Calculated properties

With a learned potential, which relaxed it where DFT didn't, we obtain for CaY5As4 (R-3m) a MLIP-relaxed volume of 27.80 Å^3/atom, a MLFF formation energy at the MLFF-optimized geometry of -1.356 eV per atom and a ΔE$_{hull}$ from MLFF-only structural relaxation of 65 meV per atom.

Calculations on intermetallic LaPb$_2$Bi (P4/mmm) with a learned potential, which relaxed it where DFT didn't yield a MLIP-relaxed volume of 29.55 Å^3/atom, a MLFF formation energy at the MLFF-optimized geometry of -0.577 eV per atom and a ΔE$_{hull}$ from MLFF-only structural relaxation of 32 meV per atom.

With a learned potential, which relaxed it where DFT didn't, we obtain for LaPtAs (lanthanum platinum arsenide) (I4$_1$md) a MLIP-relaxed volume of 22.16 Å^3/atom, a MLFF formation energy at the MLFF-optimized geometry of -1.366 eV per atom and a ΔE$_{hull}$ from MLFF-only structural relaxation of 23 meV per atom.

With a learned potential, which relaxed it where DFT didn't, we obtain for Mg$_2$BeB (magnesium beryllium boride) (P6$_3$/mmc) a MLIP-relaxed volume of 14.61 Å^3/atom, a MLFF formation energy at the MLFF-optimized geometry of 0.165 eV per atom and a ΔE$_{hull}$ from MLFF-only structural relaxation of 227 meV per atom.

Calculations on Be$_2$SrSiP (I4mm) with a learned potential, which relaxed it where DFT didn't yield a MLIP-relaxed volume of 17.02 Å^3/atom, a MLFF formation energy at the MLFF-optimized geometry of -0.412 eV per atom and a ΔE$_{hull}$ from MLFF-only structural relaxation of 142 meV per atom.

With a learned potential, which relaxed it where DFT didn't, we obtain for Ti$_3$P$_2$H$_2$ (R$\bar{3}$m) a MLIP-relaxed volume of 11.82 Å^3/atom, a MLFF formation energy at the MLFF-optimized geometry of -0.865 eV per atom and a ΔE$_{hull}$ from MLFF-only structural relaxation of 37 meV per atom.

With a learned potential, which relaxed it where DFT didn't, we obtain for Li4Ca3Ge4 (Immm) a MLIP-relaxed volume of 21.17 Å^3/atom, a MLFF formation energy at the MLFF-optimized geometry of -0.383 eV per atom and a ΔE$_{hull}$ from MLFF-only structural relaxation of 150 meV per atom.

Calculations on MgY$_2$Sb$_2$Te$_3$ (I4/mmm) with a learned potential, which relaxed it where DFT didn't yield a MLIP-relaxed volume of 27.29 Å^3/atom, a MLFF formation energy at the MLFF-optimized geometry of -1.188 eV per atom and a ΔE$_{hull}$ from MLFF-only structural relaxation of 60 meV per atom.

Calculations on intermetallic NaZn$_2$Bi$_2$ (I4/mmm) with a learned potential, which relaxed it where DFT didn't yield a MLIP-relaxed volume of 26.36 Å^3/atom, a MLFF formation energy at the MLFF-optimized geometry of -0.134 eV per atom and a ΔE$_{hull}$ from MLFF-only structural relaxation of 26 meV per atom.

Calculations on YIr$_3$ZnSi (yttrium iridium zinc silicide) (P$\bar{6}$m2) with a learned potential, which relaxed it where DFT didn't yield a MLIP-relaxed volume of 16.27 Å^3/atom, a MLFF formation energy at the MLFF-optimized geometry of -0.673 eV per atom and a ΔE$_{hull}$ from MLFF-only structural relaxation of 107 meV per atom.

With a learned potential, which relaxed it where DFT didn't, we obtain for Lu$_2$ZnS$_4$ (lutetium zinc sulfide) (Fd$\bar{3}$m) a MLIP-relaxed volume of 22.27 Å^3/atom, a MLFF formation energy at the MLFF-optimized geometry of -1.968 eV per atom and a ΔE$_{hull}$ from MLFF-only structural relaxation of 18 meV per atom.

With a learned potential, which relaxed it where DFT didn't, we obtain for Li2Pt2Ge (P4/mbm) a MLIP-relaxed volume of 15.63 Å^3/atom, a MLFF formation energy at the MLFF-optimized geometry of -0.416 eV per atom and a ΔE$_{hull}$ from MLFF-only structural relaxation of 192 meV per atom.

Calculations on NaPdSb (sodium palladium antimonide) (P4/nmm) with a learned potential, which relaxed it where DFT didn't yield a MLIP-relaxed volume of 22.97 Å^3/atom, a MLFF formation energy at the MLFF-optimized geometry of -0.465 eV per atom and a ΔE$_{hull}$ from MLFF-only structural relaxation of 91 meV per atom.

With a learned potential, which relaxed it where DFT didn't, we obtain for W$_3$NiP$_4$ (tungsten nickel phosphide) (P$\bar{6}$m2) a MLIP-relaxed volume of 13.85 Å^3/atom, a MLFF formation energy at the MLFF-optimized geometry of -0.383 eV per atom and a ΔE$_{hull}$ from MLFF-only structural relaxation of 71 meV per atom.

Calculations on intermetallic YZr$_2$ (Cmcm) with a learned potential, which relaxed it where DFT didn't yield a MLIP-relaxed volume of 25.54 Å^3/atom, a MLFF formation energy at the MLFF-optimized geometry of 0.073 eV per atom and a ΔE$_{hull}$ from MLFF-only structural relaxation of 73 meV per atom.

Calculations on Ru$_3$Hf$_3$Si$_2$B (P$\bar{6}$2m) with a learned potential, which relaxed it where DFT didn't yield a MLIP-relaxed volume of 14.55 Å^3/atom, a MLFF formation energy at the MLFF-optimized geometry of -0.880 eV per atom and a ΔE$_{hull}$ from MLFF-only structural relaxation of 65 meV per atom.

With a learned potential, which relaxed it where DFT didn't, we obtain for ScNb$_4$GaSi$_2$ (scandium niobium gallium silicide) (C2/m) a MLIP-relaxed volume of 16.68 Å^3/atom, a MLFF formation energy at the MLFF-optimized geometry of -0.619 eV per atom and a ΔE$_{hull}$ from MLFF-only structural relaxation of 39 meV per atom.

With a learned potential, which relaxed it where DFT didn't, we obtain for YIr$_3$BeSi (yttrium iridium beryllium silicide) (P$\bar{6}$m2) a MLIP-relaxed volume of 15.10 Å^3/atom, a MLFF formation energy at the MLFF-optimized geometry of -0.840 eV per atom and a ΔE$_{hull}$ from MLFF-only structural relaxation of 25 meV per atom.

With a learned potential, which relaxed it where DFT didn't, we obtain for LiAgO2 (Pnma) a MLIP-relaxed volume of 11.02 Å^3/atom, a MLFF formation energy at the MLFF-optimized geometry of -0.778 eV per atom and a ΔE$_{hull}$ from MLFF-only structural relaxation of 102 meV per atom.

Calculations on WNbCN (P3m1) with a learned potential, which relaxed it where DFT didn't yield a MLIP-relaxed volume of 10.56 Å^3/atom, a MLFF formation energy at the MLFF-optimized geometry of -0.621 eV per atom and a ΔE$_{hull}$ from MLFF-only structural relaxation of 112 meV per atom.

Calculations on Hg$_2$MoO$_5$ (mercury molybdenum oxide) (C2) with a learned potential, which relaxed it where DFT didn't yield a MLIP-relaxed volume of 15.36 Å^3/atom, a MLFF formation energy at the MLFF-optimized geometry of -1.130 eV per atom and a ΔE$_{hull}$ from MLFF-only structural relaxation of 136 meV per atom.

With a learned potential, which relaxed it where DFT didn't, we obtain for ScW4Si3 (C2/m) a MLIP-relaxed volume of 14.92 Å^3/atom, a MLFF formation energy at the MLFF-optimized geometry of -0.223 eV per atom and a ΔE$_{hull}$ from MLFF-only structural relaxation of 155 meV per atom.

Calculations on Ca$_3$Y$_5$As$_4$ (calcium yttrium arsenide) (P4mm) with a learned potential, which relaxed it where DFT didn't yield a MLIP-relaxed volume of 30.02 Å^3/atom, a MLFF formation energy at the MLFF-optimized geometry of -1.118 eV per atom and a ΔE$_{hull}$ from MLFF-only structural relaxation of 65 meV per atom.

With a learned potential, which relaxed it where DFT didn't, we obtain for La$_2$Ag$_2$I (lanthanum silver iodide) (P6$_3$/mmc) a MLIP-relaxed volume of 29.33 Å^3/atom, a MLFF formation energy at the MLFF-optimized geometry of -0.571 eV per atom and a ΔE$_{hull}$ from MLFF-only structural relaxation of 92 meV per atom.

Calculations on Ti$_3$AsSe$_5$ (P31m) with a learned potential, which relaxed it where DFT didn't yield a MLIP-relaxed volume of 20.68 Å^3/atom, a MLFF formation energy at the MLFF-optimized geometry of -1.029 eV per atom and a ΔE$_{hull}$ from MLFF-only structural relaxation of 112 meV per atom.

With a learned potential, which relaxed it where DFT didn't, we obtain for intermetallic Ba$_3$Mg$_3$Bi (P6$_3$/m) a MLIP-relaxed volume of 37.20 Å^3/atom, a MLFF formation energy at the MLFF-optimized geometry of -0.347 eV per atom and a ΔE$_{hull}$ from MLFF-only structural relaxation of 128 meV per atom.

With a learned potential, which relaxed it where DFT didn't, we obtain for Cs2PdPb6 (P-62m) a MLIP-relaxed volume of 36.57 Å^3/atom, a MLFF formation energy at the MLFF-optimized geometry of -0.185 eV per atom and a ΔE$_{hull}$ from MLFF-only structural relaxation of 60 meV per atom.

With a learned potential, which relaxed it where DFT didn't, we obtain for intermetallic La$_2$Lu$_4$PdAg$_2$ (I4/mmm) a MLIP-relaxed volume of 25.43 Å^3/atom, a MLFF formation energy at the MLFF-optimized geometry of -0.322 eV per atom and a ΔE$_{hull}$ from MLFF-only structural relaxation of 35 meV per atom.

With a learned potential, which relaxed it where DFT didn't, we obtain for RhTi4N3 (R-3m) a MLIP-relaxed volume of 10.82 Å^3/atom, a MLFF formation energy at the MLFF-optimized geometry of -1.498 eV per atom and a ΔE$_{hull}$ from MLFF-only structural relaxation of 47 meV per atom.

Calculations on La$_2$NiI$_2$ (lanthanum nickel iodide) (P$\bar{3}$m1) with a learned potential, which relaxed it where DFT didn't yield a MLIP-relaxed volume of 33.59 Å^3/atom, a MLFF formation energy at the MLFF-optimized geometry of -1.034 eV per atom and a ΔE$_{hull}$ from MLFF-only structural relaxation of 97 meV per atom.

With a learned potential, which relaxed it where DFT didn't, we obtain for intermetallic Li$_6$SrRh$_2$ (P6/mmm) a MLIP-relaxed volume of 17.29 Å^3/atom, a MLFF formation energy at the MLFF-optimized geometry of -0.014 eV per atom and a ΔE$_{hull}$ from MLFF-only structural relaxation of 67 meV per atom.

Calculations on intermetallic MgPd$_3$In (I4mm) with a learned potential, which relaxed it where DFT didn't yield a MLIP-relaxed volume of 15.81 Å^3/atom, a MLFF formation energy at the MLFF-optimized geometry of -0.614 eV per atom and a ΔE$_{hull}$ from MLFF-only structural relaxation of 78 meV per atom.